{"formula": "LiCdNiF6 (lithium cadmium nickel fluoride)", "sg": "P-31c, No. 163", "xc": "PBE+U", "net moment [μB per atom]": 0.0}